Simulation summary

We ran r2SCAN meta-GGA on aluminum arsenide and found that its E_form is -0.63 eV per atom. In the lab, it shows a formation enthalpy of -27 kcal/mol.